Formula, Symmetry, System, Theory, Lattice parameter c [Å], Calculated density [g/cm^3], Mean nearest-neighbor separation [Å], Minimum first-shell distance around Te [Å], Longest Te–X distance (X = first-shell neighbor) [Å], εzz (z normal to the (10-10) plane) [%], measured
hexagonal ZnTe, "P6_3mc, hexagonal", biaxially strained by -2.4% in the (10-10) plane, HSE06, 6.957, 5.690, 2.626, 2.626, 2.654, 1.983, "unstrained ZnTe (hexagonal high-temperature form, P63mc): a = 4.31, c = 7.09 Å (high-temperature form, above 430 C); unstrained ZnTe (zincblende, F-43m): density 5.64 g/cm³"